formula  space group  method  net spin moment [μB per atom]
Ta<sub>2</sub>Re  I4/mmm  DFT-r2SCAN  0.0